Simulation summary

tetragonal barium peroxide, +1.5% shear strain between [001] and [110]
functional: r²SCAN
energy relative to the unstrained structure: 0.402 meV atom⁻¹
τ: 0.468 GPa

La3Y3Li3Mg2Al (space group Imm2)
functional: HSE06
mean density of states in a window of roughly ±0.4 eV centred on EF: 0.924 states/eV per atom

LiNCO (space group Cmcm)
functional: r²SCAN
computed Eg^dir: 5.229 eV

NbWSSe3 (space group P3m1), at 2 GPa
functional: HSE06+D3(BJ)
mean density of states in a window of roughly ±0.2 eV centred on EF: 0.333 states/eV per atom